Calculated properties

sX-LDA predicts that a (100)-oriented surface of AsBiSr3 [#59] (slab thickness = 7.2 Å) (remark: doubtful: the gap is so narrow that the bands may be crossed or inverted) has a calculated VBM–CBM gap of 0.11 eV.